At the r2SCAN level, HfOTiZr2 [P4/mmm] shows a real relative permittivity (n² − k²) at 633 nm of -0.34 and an Im(ε) at 633 nm of 27.
At the r2SCAN level, La3Pd5 [P-62m] shows a distance between nearest palladium atoms of 2.84 Å and a shortest La–Pd distance of 3.00 Å.
At the r2SCAN level, ordered SrPd2As0.5P1.5 [P-4m2] shows a real relative permittivity (n² − k²) at 633 nm of -7.5 and an Im(ε) at 633 nm of 8.8.
According to r2SCAN + SOC, ε-vanadyl phosphate [Cc] has a spin-splitting energy ΔE (VB) of 0.00 meV and a spin-orbit-induced spin splitting in the conduction band of 0.00 meV.
According to r2SCAN, CaMnZnP [P4/nmm] has a d(log moment)/d(log volume) of 0.55 and a bulk modulus under hydrostatic loading of 49.3 GPa.
According to r2SCAN, O6SnTiZr [P4_2nm] has an E_hull of 62 meV per atom, a cohesive energy per atom of 6.33 eV per atom, a ρ of 5.54 g cm⁻³ and a formation enthalpy with spin-orbit coupling of -2.915 eV per atom.
At the r2SCAN+U level, AgFe3H6O14S2 [R-3m] shows a number of 4d electrons per silver atom in filled states of 10, a DOS-weighted average of E − E_VBM over occupied Ag 4d states of -0.68 eV, a number of 3d electrons per iron atom in filled states of 5.6, a DOS-weighted average of E − E_VBM over occupied Fe 3d states of -6.12 eV, a number of 1s electrons per hydrogen atom in filled states of 0.3 and a DOS-weighted average of E − E_VBM over occupied H 1s states of -6.32 eV.
At the r2SCAN level, AgF6MgSr [P4_2nm] shows a volume per atom of 14.7 Å^3/atom.